First-principles data

According to LDA on r2SCAN geometries, the ISF lying in the (111) plane of gold (Au) (Fm-3m, cubic) (under 3% compressive strain along the plane's normal, counting the work against that constant stress) (remark: not checked against measurements) has a fault energy of 59.3 mJ/m².

According to r2SCAN+rVV10 with PBEsol's Born charges and ε∞, rutile TiO2 with 2 Al for Ti and 1 O vacancy in 8 formula units (lowest arrangement found, (100) film clamped to the lattice of RuO2, space group P1, the ideal rutile cell's axes, single domain at 0 K and fixed strain) (remark: this method missed its lab check; functionals give different space groups; the cell is polar, so this may be a frozen ferroelectric's response; r2SCAN+rVV10 missed a lab check of how strain shifts anatase's soft mode; undoped rutile TiO2 comes out much too soft) has a polarization induced by 1 MV/cm (normal to the film, in the softer sense) of 2.77 μC/cm² and an energy density stored at 1 MV/cm (normal to the film, in the softer sense) of 1.39 J/cm³.

According to scalar-relativistic LDA, the chromium–gallium neutral-atom pair in isolation (lowest electronic state found, spin-unrestricted) (remark: unlike r2SCAN's) has a net number of unpaired spins (1.6 Å apart) of 3.

At the r2SCAN+rVV10 level, the Se vacancy in free-standing puckered monolayer SnSe (remark: an unsure charge correction; such values missed their lab check) shows a transition level above valence band (+2/+1) of 0.18 eV, a transition level below conduction band (+2/+1) of 1.21 eV, a transition level relative to the vacuum level (+2/+1) of -4.48 eV, a transition level above valence band (0/-2) of 1.02 eV, a transition level below conduction band (0/-2) of 0.37 eV and a transition level relative to the vacuum level (0/-2) of -3.64 eV.

According to r2SCAN+rVV10 with spin–orbit coupling, monolayer puckered SnS (free-standing) containing O_S (remark: one charge is never the lowest in HSE06 (negative U); such values missed their lab check) has a transition level above valence band (+1/0) of -0.53 eV, a transition level below conduction band (+1/0) of 2.31 eV, a transition level relative to the vacuum level (+1/0) of -5.49 eV, a transition level above valence band (0/-1) of 2.04 eV, a transition level below conduction band (0/-1) of -0.26 eV and a transition level relative to the vacuum level (0/-1) of -2.92 eV.

According to DFT (r2SCAN), molybdenum diffusing interstitially in tantalum disilicide (TaSi2) (P6222, hexagonal) has a magnetic moment of Mo (at the transition state) of 0.0 μB, a relaxation volume (at the transition state) of 24.2 Å³, a shortest Mo-Si distance (at the transition state) of 2.27 Å and a shortest Mo-Ta distance (at the transition state) of 2.54 Å.

According to DD-r2SCAN, iron on a lattice site in elemental silicon (Si) (in its lowest form at each charge) (remark: the spin is unsure) has a transition level above valence band (+1/0) of 0.13 eV, a pressure coefficient of the transition level's height above the valence band (+1/0) of 2 meV/GPa and a pressure coefficient of the transition level's depth below the conduction band (+1/0) of -19 meV/GPa. When Si (Fd-3m) is measured, the defect level above the valence band is 0.4 eV (for Fe, donor).

At the PBEsol on r2SCAN+rVV10 geometries level, (Al, F) co-doped anatase TiO2 (1 Al_Ti + 1 F_O in 16 f.u.) (lowest arrangement found, stress-free, space group Pm, the ideal anatase cell's axes a ≤ b) (remark: this method missed its lab check) shows an optical permittivity along a of 6.43, an optical permittivity along b of 6.54 and an optical permittivity along c of 5.92.

According to transition-state theory on rev-vdW-DF2//r2SCAN+rVV10, the reaction O-H* + Si(nPr)Cl3 → O-SiCl3* + C3H8 (first ligand exchange) on amorphous SiO2 with 4.1 OH groups per square nanometer (1.45 nm² cell) (remark: r2SCAN+rVV10 missed its lab check on barriers; one patch of a glass that a learned potential made) has a log10 of the rate constant of crossing the barrier in s⁻¹ (from the adsorbed state, 300 °C) of -5.1 and a log10 of the rate constant of crossing the barrier in s⁻¹ (from the adsorbed state, 400 °C) of -2.5.

According to transition-state theory on HSE06-D3(BJ)//r2SCAN+rVV10, the reaction Ru(tmm)(CO)3 → Ru(tmm)(CO)2* + CO (Ru(tmm)(CO)3 = tricarbonyl(trimethylenemethane)ruthenium) at a full inhibitor layer of (dimethylamino)trimethylsilane (bound by SiMe3(NMe2) + H* → SiC3H9* + C2H7N; 3.4 per nm²) on amorphous InGaZnO4 surface bearing 6.9 OH groups per nm² (1.16 nm² cell, gas at 10 Pa) (remark: not checked against measurements; a structure isn't fully relaxed; from a constrained structure, not a true saddle; one patch of a glass that a learned potential made; the final products' energy is unknown; the slab has a lower form; with estimated vibrations) has a log10 of the net rate per site in s⁻¹, ignoring competing reactions (150 °C) of -41.1, a log10 of the net rate per site in s⁻¹, ignoring competing reactions (250 °C) of -33.4 and a log10 of the net rate per site in s⁻¹, ignoring competing reactions (350 °C) of -28.1.

According to TASK, a near-interface H interstitial at coherently strained Al0.25Ga0.75N on GaN(0001) (2.5 Å into the GaN from interface 2, the N face, (000-1), of GaN against Al0.25Ga0.75N, bonded to 1 N at charge +1, bonded to 3 Ga at charge -1) (remark: one site in one model; shallow levels aren't counted) has a stable charge with the Fermi level at the VBM of GaN of 1 e and a stable charge with the Fermi level at the CBM of GaN of -1 e.

At the LAK on r2SCAN geometries level, a Ga atom (neighbours O at 1.85, 1.91 and 1.92 Å; nearest metal Ga at 3.11 Å; 1.71 Å from the defect) with the most spin in its sphere at an O vacancy (charge +1; the missing O was bonded to 1 In, 2 Ga and 1 Zn; nearest metals Ga at 1.7 Å, Zn at 2.2 Å, In at 2.6 Å, Ga at 2.8 Å and Ga at 3.1 Å) in amorphous oxide with a metal composition of In:Ga:Zn = 1:3:6 (remark: not checked against measurements; a learned potential made the glass; the isotropic part lacks core polarization; this form is never the stable one in HSE06) shows an isotropic ⁶⁹Ga hyperfine coupling of 2383 MHz, a principal ⁶⁹Ga hyperfine value (smallest in size) of 2317 MHz, a principal ⁶⁹Ga hyperfine value (middle in size) of 2320 MHz and a principal ⁶⁹Ga hyperfine value (largest in size) of 2512 MHz.

According to CCSD(T)//ωB97X-D3(BJ), the gas-phase dissociative electron attachment e⁻ + CuHF → CuF⁻ + H (remark: not checked against measurements) has a thermochemical threshold energy at 0 K of 0.59 eV.

At the PBEsol on r2SCAN+rVV10 geometries level, the rutile polymorph of TiO2 ((001) film at -3% biaxial strain, space group P42/mnm, the ideal rutile cell's axes a ≤ b) (remark: not checked against measurements) shows a mean Born effective charge of Ti along a of 6.60 e, a mean Born effective charge of Ti along b of 6.60 e, a mean Born effective charge of Ti along c of 7.48 e, a mean Born effective charge of O along a of -3.30 e, a mean Born effective charge of O along b of -3.30 e and a mean Born effective charge of O along c of -3.74 e.

At the PBEsol on r2SCAN geometries level, Rh_i in amorphous Ru50Ti50 (relaxed from the largest voids, mean over sites) (remark: the same calculation in r2SCAN missed its lab check; a learned potential made the glass; single hops understate the barrier to diffusion) shows a barrier of the easiest single hop of 1.32 eV.

At the r2SCAN+rVV10 level, a regular Si-O bond near the interface of SiO2 on the polar faces of 4H-SiC (0.1 Å into the amorphous SiO2 from interface 1, the Si face, (0001), of 4H-SiC against SiO2, total charge 0, reaction: Si-O + H2O → Si-OH + H-O) (remark: one path at one site in one model; the bonds that change differ from those named; not checked against measurements) shows an energy of the initial state relative to the neutral site alone and H2O in the gas of -3.17 eV and an energy of the final state relative to the neutral site alone and H2O in the gas of 1.84 eV.

According to DFT-PBEsol, La3Pt3Bi4 (I-43d, cubic) (r2SCAN structure) (remark: without dispersion, so weakly bound layers or chains may lie too far apart) has a ballistic conductance per area (across the (001) plane) of 0.199 ×10¹⁵ S/m², a ballistic conductance per area (across the (110) plane) of 0.186 ×10¹⁵ S/m² and a ballistic conductance per area (across the (111) plane) of 0.190 ×10¹⁵ S/m².

According to ωB97M-V//ωB97X-D3(BJ), the gas-phase dissociative electron attachment e⁻ + MoCl5(NMe3) → MoCl4(NMe3)⁻ + Cl (remark: not checked against measurements; far from the other functionals) has a thermochemical threshold energy at 0 K of -1.32 eV.

According to RPBE//r2SCAN+rVV10, the etch step *AlF + *F → AlF2(g) (the Al is an adatom, and takes F from the terrace) on RuAl(110) with 1.0 F per nm² on its terrace (1.00 nm² cell) (remark: not checked against measurements; its electronic state is in doubt; r2SCAN+rVV10's magnetism here may be an artefact; the open-shell product is less sure) has an overall barrier (largest rise from any state to a later one, desorption included) of 2.59 eV.

At the DFT (LDA) level, wurtzite-type Al0.75Sc0.25N containing Si at 6.25% of cation sites and charge-balancing cation vacancies at 2.08% of cation sites ((0001) film at -1% biaxial strain, one quasi-random Al32Sc12Si3N48 cell) (remark: the same calculation in r2SCAN+rVV10 missed its lab check) shows an electromechanical coupling kt² of 14.7 %.

At the B2GP-PLYP-D3(BJ)//ωB97X-D3(BJ) level, the gas-phase dissociative ionization e⁻ + NiCl2(SMe2) → NiCl2⁺ + Me2S + 2 e⁻ (remark: not checked against measurements; a ground state's spin is unsure) shows a thermochemical threshold energy at 0 K of 12.60 eV.

According to vdW-DF2, SiPh(OMe)3 adsorbed on Mo(110), with half a layer of O in threefold hollows (2×1) (coverage 0.55 per nm², intact) (remark: not checked against measurements) has an adsorption energy (negative if bound) of -1.19 eV.

At the RPBE level, a single Ru adatom on Pd(100) (remark: the same calculation in r2SCAN+rVV10 missed its lab check on barriers; the slab's magnetism may be an artefact) shows a hopping diffusion barrier in the easiest direction of 1.024 eV and a barrier for exchange with a surface atom of 0.491 eV.

According to transition-state theory on rev-vdW-DF2//r2SCAN+rVV10, the reaction MoCl5 → MoCl4* + Cl* at a full inhibitor layer of acetylacetone (enol) (bound by Hacac → C5H7O2* + ½ H2; 2.7 per nm²), less one molecule per cell, on Cu(111) (clean surface) (1.48 nm² cell, gas at 10 Pa) (remark: not checked against measurements; an unconfirmed saddle; with estimated vibrations) has a Arrhenius activation energy of the reaction from the adsorbed state (400 °C) of 0.36 eV, a log10 of the rate constant of the reaction from the adsorbed state in s⁻¹ (400 °C) of 10.5, a log10 of the reverse rate constant in s⁻¹ (400 °C) of 10.4 and a log10 of the forward rate per site in s⁻¹, ignoring the reverse reaction (400 °C) of 4.1.

At the rev-vdW-DF2//r2SCAN+rVV10 level, atomic H adsorbed on β-Si3N4(0001) with 6.0 F and 6.0 NH per nm² (coverage 0.67 per nm²) (remark: not checked against measurements) shows an adsorption energy (negative if bound) of -0.09 eV and an adsorption energy (against half a free H2 molecule) of 2.34 eV.

According to r2SCAN with spin–orbit coupling + Boltzmann transport with a constant mean free path, BaZn5 (Cmcm) (r2SCAN structure, axes c < b < a) (remark: not checked against measurements) has a transverse orbital magnetoresistance Δρ/ρ (averaged over three axes, with field times mean free path at 100 T nm) of 3.9 %, a transverse orbital magnetoresistance Δρ/ρ (averaged over three axes, with field times mean free path at 1000 T nm) of 76 %, a longitudinal orbital magnetoresistance Δρ/ρ (averaged over three axes, with field times mean free path at 100 T nm) of 1.3 % and a longitudinal orbital magnetoresistance Δρ/ρ (averaged over three axes, with field times mean free path at 1000 T nm) of 20 %.

According to scalar-relativistic Hartree-Fock, the silicon–palladium neutral-atom pair in isolation (lowest electronic state found, head-on collision, by centre-of-mass energy) (remark: not checked against measurements) has a distance of closest approach (at 1000 eV) of 0.532 Å and a distance of closest approach (at 3000 eV) of 0.3614 Å.

At the HISS level, a peroxide-type STH defect (q = +2) in a-InGaZnO (In/Ga/Zn = 1/1/2) (on atoms within a few Å of an O site at the top of the valence band, originally bonded to Zn at 1.95 Å, Zn at 2.02 Å, In at 2.12 Å, In at 2.35 Å, Fermi level at the conduction band minimum, against the perfect film) (remark: a learned potential made the glass; not checked against measurements, and a related check on crystals missed; one site in one model) shows a formation energy (charge +2) of 4.98 eV.

At the a collision-limit estimate on ωB97M(2)//PBE0-D3(BJ) level, the gas-phase reaction LaHCl2 → LaCl2 + H (remark: not checked against measurements) shows a log10 of an upper bound on the high-pressure rate constant in s⁻¹ (200 °C) of -15.6, a log10 of an upper bound on the high-pressure rate constant in s⁻¹ (300 °C) of -10.2 and a log10 of an upper bound on the high-pressure rate constant in s⁻¹ (400 °C) of -6.3.

At the HSE06 on r2SCAN+rVV10 geometries level, a free-standing (001) film of 8 cation layers cut from monoclinic (P21/c) ZrO2 (with 2 H2O taken up on each face per 27 Å² cell) (remark: not checked against measurements; sensitive to the arrangement of H) shows a magnitude of the difference between its faces' vacuum levels of 0.01 eV and a change in ionisation energy from the bare film (from the bulk band edge, mean of both faces) of -1.22 eV.

According to B2GP-PLYP-D3(BJ)//ωB97X-D3(BJ), the gas-phase ion-pair formation e⁻ + Si(O)HMe → Si(O)Me⁺ + H⁻ + e⁻ (remark: not checked against measurements) has a thermochemical threshold energy at 0 K of 11.10 eV.

At the ωB97M-V//ωB97X-D3(BJ) level, the gas-phase dissociative electron attachment e⁻ + EtCHO → CH2CHO + CH3⁻ (parent molecule: propanal) (remark: not checked against measurements) shows a thermochemical threshold energy at 0 K of 3.49 eV.